Simulation summary

Compound	Functional	Remark	200 °C forward rate constant, log10(k/s⁻¹)	300 °C forward rate constant, log10(k/s⁻¹)	400 °C forward rate constant, log10(k/s⁻¹)
elementary step CH4* + * → CH3* + H* on Mo(111)	harmonic transition-state theory on RPBE//rev-vdW-DF2	the reactant is unbound in this method, so this means little	4.9	6.0	6.8